Calculated properties

Task: estimate the GGA-PBE result for In2AlSc5N8 in P2, No. 3 (remark: doubtful: it includes the strain energy of another functional's geometry).
Answer: ΔH_mix relative to Sc5Al3N8 (Cmm2) and Sc5In3N8 (Cmm2) 16.66 meV per atom